First-principles data

BeHgGeSe4 (space group I-4) | PBEsol | bulk modulus B 43 GPa
Mg4Mo3WN8 (space group Imm2) | r2SCAN | directionally averaged hole effective mass (harmonic mean) 0.410 m_0
C5H16N2O10P2 (space group P-1) | rVV10 (remark: doubtful) | directionally averaged hole effective mass (harmonic mean) 8.121 m_0
Al10Cu2NbTaTi2 (space group I4/mmm) | r2SCAN | volumetric mass density 5.144 g/cm³ | mean nearest-neighbor separation 2.662 Å | unit-cell edge length a 5.369 Å | c lattice constant 17.17 Å | mean distance d_avg of the 12 nearest atoms from the Cu site 2.791 Å
Co4IrNiAl2 (space group Cmmm) | LDA | density of electronic states g(E) within roughly 0.2 eV on either side of the Fermi level 1.070 states/eV per atom | degree of spin polarisation around E_F -20.69 % | largest local spin magnetic moment μ_spin 0.530 μ_B
Ca2VO4 (space group Pbam), spins alternating (010) planes | sX-LDA | net magnetic moment μ 0.0 Bohr magnetons per atom
GePdTi (space group Pnma), (100) in-plane biaxial strain of -0.5% | r2SCAN | spectral reflectance at 589 nm 54.94 % | refractive index at a wavelength of 589 nm 3.302 | k at 589 nm 3.287 | refractive index at a wavelength of 193 nm 1.630 | k at 193 nm 1.967
Cd3S2Se2Sn (space group Pmm2), keeping the Pb3SnS2Se2 lattice | r2SCAN | density of electronic states g(E) within roughly 0.2 eV on either side of the Fermi level 0.068 states/eV per atom
36H-SiC (space group P3m1), -0.75% biaxial strain in the (0001) plane | r²SCAN+D3(BJ) | total energy per atom referenced to zero strain 2.319 meV per atom | average in-plane stress (tensile positive) -4.914 GPa
D019 Ir3W, sheared by +6.75% between the [11-20] and [1-100] axes | HSE06 | density of electronic states g(E) within roughly 0.2 eV on either side of the Fermi level 0.435 states/eV per atom
Cu6NiZn (space group P4/mmm) | SCAN | density of electronic states g(E) within roughly 0.2 eV on either side of the Fermi level 0.343 states/eV per atom
Cs2InSb (space group P2_1/m), uniaxially strained by -0.5% along [010] | RS-DDH | computed VBM–CBM gap 1.0 eV